First-principles data

C40 NbSi2 in P6222 by r²SCAN → width of the photon-energy range with indefinite permittivity 0.00 eV, chroma in the L*a*b* color space 3, perceptual lightness L* 77, redness (a*) -3, color coordinate b* -1, lowest of the three principal plasma energies 3.10 eV
TiTa2C3 in P-3m1, No. 164 by r²SCAN → width of the photon-energy range with indefinite permittivity 0.00 eV, chroma in the L*a*b* color space 9, perceptual lightness L* 65, redness (a*) 9, color coordinate b* 3.6, lowest of the three principal plasma energies 6.74 eV
keithconnite (Pd20Te7) by r²SCAN → width of the photon-energy range with indefinite permittivity 0.00 eV, chroma in the L*a*b* color space 4, perceptual lightness L* 77, redness (a*) 2, color coordinate b* 4, lowest of the three principal plasma energies 2.14 eV
HgPb7 in Fm-3m, No. 225 by r²SCAN → width of the photon-energy range with indefinite permittivity 0.00 eV, chroma in the L*a*b* color space 3, perceptual lightness L* 88, redness (a*) 1, color coordinate b* -3, lowest of the three principal plasma energies 6.06 eV
TbS in Pm-3m, No. 221 by r²SCAN → width of the photon-energy range with indefinite permittivity 0.00 eV, chroma in the L*a*b* color space 13, perceptual lightness L* 53, redness (a*) 3, color coordinate b* 13, lowest of the three principal plasma energies 5.06 eV
Y4MnGa12 in Im-3m, No. 229 by r²SCAN → width of the photon-energy range with indefinite permittivity 0.00 eV, chroma in the L*a*b* color space 1, perceptual lightness L* 82, redness (a*) 0.00, color coordinate b* -1, lowest of the three principal plasma energies 3.97 eV
ScTi2N2 in R-3m, No. 166 by r²SCAN → width of the photon-energy range with indefinite permittivity 0.00 eV, chroma in the L*a*b* color space 7, perceptual lightness L* 71, redness (a*) 3, color coordinate b* 7, lowest of the three principal plasma energies 3.02 eV
As8Se3 in R-3m, No. 166 by r2SCAN+D4 → width of the photon-energy range with indefinite permittivity 0.00 eV, chroma in the L*a*b* color space 3, perceptual lightness L* 80, redness (a*) -1, color coordinate b* -3, α_sol (flat surface) 47 %
Mg2ZrSn in P4/mmm by r²SCAN → width of the photon-energy range with indefinite permittivity 0.00 eV, chroma in the L*a*b* color space 4, perceptual lightness L* 75, redness (a*) 2, color coordinate b* 3, lowest of the three principal plasma energies 3.56 eV
Hf2ZnN in P63/mmc, No. 194 by r²SCAN → width of the photon-energy range with indefinite permittivity 0.00 eV, chroma in the L*a*b* color space 5, perceptual lightness L* 77, redness (a*) 5, color coordinate b* -1, lowest of the three principal plasma energies 2.87 eV
MgCu4Sn in F-43m, No. 216 by r²SCAN → width of the photon-energy range with indefinite permittivity 0.00 eV, chroma in the L*a*b* color space 5, perceptual lightness L* 89, redness (a*) -1, color coordinate b* 5, lowest of the three principal plasma energies 4.28 eV
Ga2BiSb in I-42d, No. 122 by r2SCAN+rVV10 → width of the photon-energy range with indefinite permittivity 0.00 eV, chroma in the L*a*b* color space 5, perceptual lightness L* 70, redness (a*) 5, color coordinate b* 1, α_sol (flat surface) 55 %
Sr7In3N2 in Cmmm by r²SCAN → width of the photon-energy range with indefinite permittivity 0.00 eV, chroma in the L*a*b* color space 2, perceptual lightness L* 69.8, redness (a*) -2, color coordinate b* 2, lowest of the three principal plasma energies 1.77 eV
Sr2Ir3Ga9 in C2/c, No. 15 by r²SCAN → width of the photon-energy range with indefinite permittivity 0.00 eV, chroma in the L*a*b* color space 8, perceptual lightness L* 72, redness (a*) 2, color coordinate b* -8, lowest of the three principal plasma energies 1.79 eV
Tm2Ta3Ge4 in P21/c, No. 14 by r²SCAN → width of the photon-energy range with indefinite permittivity 0.00 eV, chroma in the L*a*b* color space 3, perceptual lightness L* 74, redness (a*) 2, color coordinate b* 3, lowest of the three principal plasma energies 2.49 eV
CoAl6 in Cmcm, No. 63 by r²SCAN → width of the photon-energy range with indefinite permittivity 0.00 eV, chroma in the L*a*b* color space 4, perceptual lightness L* 86, redness (a*) 0.00, color coordinate b* 4, lowest of the three principal plasma energies 4.55 eV